{"formula": "monolayer of WSe2", "case": "recoil ejection of Se from the surface, kick along the outward normal to the Se atom, which has 3 Se-W bonds to the surface and is outermost, 1.51 nm² cell at 0 K, one trajectory after a recoil of 6.259 eV", "xc": "r²SCAN molecular dynamics", "maximum restoring force F_max on Se [eV/Å]": 3.99, "Se height change z − z_0 at the peak restoring force [Å]": 0.65, "polar emission angle as the Se comes clear of the surface [deg]": 1, "in-plane kinetic energy of Se on leaving the surface [eV]": 0.00, "lattice kinetic energy as the departing Se atom clears the slab [eV]": 0.28, "max atomic displacement (slab atoms, at the time of Se escape) [Å]": 0.21}